Ca₃Ni₂In₇ [Cmmm] | DFT-PBE | E_f: -0.33 eV atom⁻¹